[DFT-r2SCAN] Σ5 (310)[001] symmetric tilt grain boundary in bcc Mo, strained perpendicular to the boundary plane at 0 K, in-plane lattice constants frozen, 52-site cell, smallest lateral dimension 5.2 Å, interboundary distance 13 Å, ENCUT 520 eV, strain from the clean-bicrystal length: d(Mo–Mo) of the most-stretched pair at ε = 0% = 2.53 angstrom, largest interstitial hole radius at 0% strain, measured to the nearest atom centre = 2.2 angstrom